{"compound": "W3S2Se2Te2", "space_group": "P3m1", "system": "under 1 GPa pressure", "method": "r2SCAN+D3(BJ)", "volume per atom [Å3/atom]": 21.2}